At the r2SCAN+rVV10 level, Ba₃SiBr₂ in Immm shows an ε2^inter(3 eV) of 4.3 and an ε2^inter(5 eV) of 4.6.